formula & space group & case & theory & remark & result \\
\hline
V3S4 & C2/m, no. 12 & - & LDA (VWN) & - & magnetization M 0.3 μB per atom \\
Na2PuCl6 & C2/m, no. 12 & - & LDA+U & - & magnetization M 0.4 μB per atom \\
ScZr2Bi & Cmcm, no. 63 & - & PET-OMAD-S (machine-learned potential) & - & lowest zone-centre optic mode frequency (negative when imaginary) 50.69 cm⁻¹ \\
Al4N2PAs & P3m1 & neutral Li interstitial, 32-atom cell, from the pure elements & r2SCAN & - & defect formation enthalpy ΔHf 0.8 eV \\
MgCN2 & Pnma & (010) surface, 6.5 Å film & HSE06 & - & theoretical E_gap 5.1 eV \\
C15 NbCr2 & Fd-3m, no. 227 & Hf substitutional on Nb, 1 in 8 & v2-sregTM & - & electronic density of states near the Fermi level (within about 0.4 eV) 1.016 states/eV per atom \\
K3NO3 & I4cm & - & CAM-B3LYP & doubtful & theoretical widest DOS gap near the Fermi level EF 4.517 eV \\
BaPdZn2 & R3m, no. 160 & - & rev-vdW-DF2 & - & electronic density of states near the Fermi level (within about 0.2 eV) 0.596 states/eV per atom; avg. Fermi velocity vF 5.192 10⁵ m/s \\
Sc2Zn2Sn & P4/mbm, no. 127 & (100) surface, 10.2 Å film & HSE06 & - & electron work function 3.4 eV \\
ScRh6Ga5 & C2/m, no. 12 & neutral Sc on the Rh site (next to 7 Ga, 6 Rh and 1 Sc), 36-atom cell & r2SCAN & - & electronic density of states near the Fermi level (within about 0.4 eV) 0.377 states/eV per atom \\
Ti2Rh4Ni2B & I4/mmm, no. 139 & (101) surface, 17.7 Å film & r2SCAN & - & surface energy per unit area 2.4 J/m² \\
double perovskite LiLa2ReO6 & - & (010) surface, 8.5 Å film & PBEsol & - & magnetization M 0.2 μB per atom \\